First-principles data

the Bethe-Salpeter equation (on r²SCAN's bands) gives wolframite indium orthotantalate a BSE binding energy of the lowest singlet exciton of 0.743 eV, a singlet–triplet energy gap ΔEST of 114.3 meV, a first bright exciton's oscillator strength in its most strongly absorbed polarisation of 0.4 per nm³, a first bright exciton's total oscillator strength of 0.14 per nm³, an energy difference ΔE between the first non-dark singlet state and the lowest singlet state of 105 meV and an energy of the first bright exciton relative to the lowest singlet exciton of 105 meV.
the Bethe-Salpeter equation (on r²SCAN's bands) gives CaZr(BO3)2 (R-3) a BSE binding energy of the lowest singlet exciton of 1.345 eV, a singlet–triplet energy gap ΔEST of 216.8 meV, a first bright exciton's oscillator strength in its most strongly absorbed polarisation of 0.83 per nm³, a first bright exciton's total oscillator strength of 0.28 per nm³, an energy difference ΔE between the first non-dark singlet state and the lowest singlet state of 0.000 meV and an energy of the first bright exciton relative to the lowest singlet exciton of 0.000 meV.
the Bethe-Salpeter equation (on r²SCAN's bands) predicts that sodium niobium sulfide (NaNbS₂) (#194) has a BSE binding energy of the lowest singlet exciton of 0.118 eV, a singlet–triplet energy gap ΔEST of 29.6 meV, a first bright exciton's oscillator strength in its most strongly absorbed polarisation of 2.4 per nm³, a first bright exciton's total oscillator strength of 1.63 per nm³, an energy difference ΔE between the first non-dark singlet state and the lowest singlet state of 2 meV and an energy of the first bright exciton relative to the lowest singlet exciton of 2 meV.
the Bethe-Salpeter equation (on r²SCAN's bands) predicts that SrUO₂(SeO₃)₂ (#2) has a BSE binding energy of the lowest singlet exciton of 1.675 eV, a singlet–triplet energy gap ΔEST of 928.8 meV and an energy difference ΔE between the first non-dark singlet state and the lowest singlet state of 603 meV.
the Bethe-Salpeter equation (on r²SCAN's bands) predicts that spinel zinc gallium oxide (#227) has a BSE binding energy of the lowest singlet exciton of 0.240 eV, a singlet–triplet energy gap ΔEST of 19.2 meV, a first bright exciton's oscillator strength in its most strongly absorbed polarisation of 1.6 per nm³, a first bright exciton's total oscillator strength of 1.57 per nm³, an energy difference ΔE between the first non-dark singlet state and the lowest singlet state of 0.000 meV and an energy of the first bright exciton relative to the lowest singlet exciton of 0.000 meV.
the Bethe-Salpeter equation (on r²SCAN's bands) gives Zr3SiO8 (I-42m) a BSE binding energy of the lowest singlet exciton of 0.904 eV, an energy of the first bright exciton relative to the lowest singlet exciton of 328 meV, an energy difference ΔE between the first non-dark singlet state and the lowest singlet state of 0.000 meV and a singlet–triplet energy gap ΔEST of 35.5 meV.
the Bethe-Salpeter equation (on r²SCAN's bands) predicts that NdOCl (P4/nmm) has a BSE binding energy of the lowest singlet exciton of 0.373 eV, an energy of the first bright exciton relative to the lowest singlet exciton of 0.000 meV, an energy difference ΔE between the first non-dark singlet state and the lowest singlet state of 0.000 meV, a first bright exciton's total oscillator strength of 0.75 per nm³ and a first bright exciton's oscillator strength in its most strongly absorbed polarisation of 1.1 per nm³.
the Bethe-Salpeter equation (on r²SCAN's bands) predicts that Pb(BF4)Cl (Pmn21) (gap: HSE06) has a BSE binding energy of the lowest singlet exciton of 0.936 eV, an energy of the first bright exciton relative to the lowest singlet exciton of 0.000 meV, an energy difference ΔE between the first non-dark singlet state and the lowest singlet state of 0.000 meV, a first bright exciton's total oscillator strength of 6.19 per nm³, a first bright exciton's oscillator strength in its most strongly absorbed polarisation of 18.6 per nm³ and a singlet–triplet energy gap ΔEST of 300.3 meV.
the Bethe-Salpeter equation (on r²SCAN's bands) gives sodium uranium oxide (Na₄UO₅) (#87) a BSE binding energy of the lowest singlet exciton of 2.016 eV, a singlet–triplet energy gap ΔEST of 514.9 meV, an energy difference ΔE between the first non-dark singlet state and the lowest singlet state of 952 meV and an energy of the first bright exciton relative to the lowest singlet exciton of 952 meV.
the Bethe-Salpeter equation (on r²SCAN's bands) gives LiCdCl3 (Pnma) a BSE binding energy of the lowest singlet exciton of 0.804 eV, an energy of the first bright exciton relative to the lowest singlet exciton of 0.000 meV, an energy difference ΔE between the first non-dark singlet state and the lowest singlet state of 0.000 meV, a first bright exciton's total oscillator strength of 0.63 per nm³, a first bright exciton's oscillator strength in its most strongly absorbed polarisation of 1.9 per nm³ and a singlet–triplet energy gap ΔEST of 191.5 meV.
the Bethe-Salpeter equation (on r²SCAN's bands) predicts that tricalcium tungstate (#148) has a BSE binding energy of the lowest singlet exciton of 1.602 eV, a singlet–triplet energy gap ΔEST of 319.1 meV, an energy difference ΔE between the first non-dark singlet state and the lowest singlet state of 439 meV and an energy of the first bright exciton relative to the lowest singlet exciton of 572 meV.
the Bethe-Salpeter equation (on r²SCAN's bands) predicts that strontium neodymium oxide (Sr₃Nd₄O₉) (#9) has a BSE binding energy of the lowest singlet exciton of 0.615 eV, a singlet–triplet energy gap ΔEST of 68.3 meV and an energy difference ΔE between the first non-dark singlet state and the lowest singlet state of 0.000 meV.